Computed values

PET-OMAD-S (machine-learned potential) run on Ca3As2P (space group P-62m), Sc_Ca defect (site 2 of 2), sublattice concentration 1/18 finished: substitution energy = -0.2 eV
PET-OMat-S (machine-learned potential) run on RbAcIn2Br6 (space group R3), Tl_In defect (site 1 of 2), sublattice concentration 1/6 finished: substitution energy = -0.4 eV
PBEsol run on Sr2ScBiO6 (space group P21/c), Ba_Sr defect, sublattice concentration 1/8 finished: substitution energy = 0.2 eV
PET-OMAD-S (machine-learned potential) run on CaIrInGa2Al (space group Pmma), Na_Ca defect, sublattice concentration 1/4 finished: substitution energy = 1.4 eV